Computed values

ωB97M-V//PBE0-D3(BJ) predicts that the gas-phase reaction MoHF5 → MoF4 + HF (remark: not checked against measurements) has a reaction enthalpy change, ΔH_rxn (298 K) of -63.9 kJ mol⁻¹, a ΔrG (298 K, 1 bar) of -113 kJ mol⁻¹, a ΔrG (500 K, 1 bar) of -146 kJ mol⁻¹ and a ΔrG (700 K, 1 bar) of -177 kJ mol⁻¹.
PBE0-D3(BJ)/SMD//B3LYP-D4 gives the aqueous cleavage of the Ti-O bond of TiF3-OTi(OH)3 (a cluster model of TiO2) by HF (3 further explicit waters, etchant at 1 mol/L, a path on which the metal first binds the new group) (remark: this method missed its lab check; no saddle was found, so a constrained structure stands in for it; includes the metal's uptake of water; the metal may hold too few waters; forms with a further bridge, which can be much lower, were left out) a Gibbs energy at 25 °C of the second transition state, where the titanium–oxygen bond breaks, referenced to infinitely separated reactants of 7.6 kJ mol⁻¹.
r²SCAN on HSE06 geometries predicts that V_Al in α-alumina [R-3c, no. 167] (charge 0, spin 3/2, about C3 symmetry, nucleus: O with 4 Al at 1.86 to 2.08 Å, 2.29 Å from the atom with the most spin, mean of 3 alike) (remark: the ground state is unsure) has a ¹⁷O CQ of 3.32 MHz and an integrated spin magnetization in the atom's Voronoi volume of 0.146 electrons.
r²SCAN with a full core hole gives an O atom (neighbours Zn at 1.87 Å (which has 3 O), Zn at 1.98 Å (4 O), Zn at 2.08 Å (4 O), In at 2.20 Å (3 O); 2.55 Å from the defect) at an O vacancy (charge 0; the missing O was bonded to 3 In and 1 Zn; nearest metals In at 1.5 Å, In at 2.0 Å, Zn at 2.8 Å, In at 2.8 Å and In at 3.3 Å) in a-InGaZnO4 (low density, 5.24 g/cc) (convolved with a 1 eV broadening function, energies calibrated on the observed peak of ZnO) (remark: such values missed their lab check; a learned potential made the glass) a photon energy at which the O K-edge absorption cross section first reaches 0.25 Mb of 531.90 eV, an E_centroid (O K-edge XAS, 528–548 eV) of 538.32 eV, a X-ray absorption peak energy Ep (O K edge, 1st of 4 peaks) of 533.7 eV, an absorption peak position E_peak at the O K edge (peak 2 of 4) of 535.5 eV, an E_peak (O K-edge absorption, peak 3 of 4) of 541.0 eV and an E_peak (O K-edge XAS, peak 4 of 4) of 543.4 eV.
ωB97M-V//ωB97X-D3(BJ) gives the reaction of WCl6 with HI to form WCl5I and HCl in the gas phase (remark: this method missed its lab check on transition metals' reaction enthalpies) an enthalpy change from reactants to products at 298 K of 15.8 kJ mol⁻¹, a reaction Gibbs energy ΔrG at 100 °C and 1 bar of 10.9 kJ mol⁻¹, a reaction Gibbs energy ΔrG at 200 °C and 1 bar of 9.9 kJ mol⁻¹, a reaction Gibbs energy ΔrG at 300 °C and 1 bar of 8.9 kJ mol⁻¹ and a reaction Gibbs energy ΔrG at 400 °C and 1 bar of 8.0 kJ mol⁻¹.
harmonic transition-state theory on r²SCAN+rVV10//rev-vdW-DF2 gives the reaction Co(Me-amd)* + H* → Co* + HMe-amd* on Co/Si-terminated CoSi(100) (HMe-amd: N,N'-dimethylacetamidine, Me-amd: N,N'-dimethylacetamidinate) (remark: the same calculation in rev-vdW-DF2 missed its lab check on barriers; the energy of spin polarization is rev-vdW-DF2's; the saddle is only one stage's, and another may be higher; DFT didn't follow the whole path; the slab's lower magnetic state isn't used) a lg(kf/s⁻¹) at 200 °C, site-normalised, unit coverages of -4.2, a lg(kf/s⁻¹) at 300 °C, site-normalised, unit coverages of -1.2, a lg(kf/s⁻¹) at 400 °C, site-normalised, unit coverages of 1.0 and a log10 of the reverse rate coefficient in s⁻¹ per surface site at 300 °C, for unit coverages of the reacting species of 8.1.
binary-encounter-Bethe (BEB) theory on Hartree-Fock orbitals with an ωB97M-V threshold gives gaseous PdF3 (name: palladium trifluoride) (remark: not checked against measurements; its ionization threshold is unsure; Hartree-Fock's electronic state may differ from DFT's) a ⟨σ_ion v⟩ for Maxwellian electrons at kT_e = 2 eV of 1.5e-17 m³/s, a ⟨σ_ion v⟩ for Maxwellian electrons at kT_e = 3 eV of 2.6e-16 m³/s, a ⟨σ_ion v⟩ for Maxwellian electrons at kT_e = 5 eV of 3.1e-15 m³/s and a ⟨σ_ion v⟩ for Maxwellian electrons at kT_e = 10 eV of 2.6e-14 m³/s.
PBE0-D3(BJ)//ωB97X-D3(BJ) predicts that gaseous Si(OEt)⁻ (triplet, anion of: ethoxosilicon) (remark: the singlet is spin-contaminated, so the true gap is probably about twice this) has an E(singlet) − E(triplet) of 0.16 eV.